| Compound | Symmetry | System | Theory | Result |
|---|---|---|---|---|
| MgLaCu | C2/m | at 2 GPa | PBEsol | average DOS within approximately ±0.2 eV of the Fermi level 0.883 states/eV per atom |
| Ru2IrO6 | P-3m1 | -0.8% biaxial strain in the (0001) plane | HSE06 | average DOS within approximately ±0.2 eV of the Fermi level 0.251 states/eV per atom |
| W4Ru5Al | P4/mmm | on the lattice of Ta4Ru5Al | PBEsol | average DOS within approximately ±0.2 eV of the Fermi level 1.122 states/eV per atom |
| Mo2Au | I4/mmm | - | HSEsol | average DOS within approximately ±0.2 eV of the Fermi level 0.508 states/eV per atom; Fermi velocity averaged over the Fermi surface 6.905 10⁵ m/s |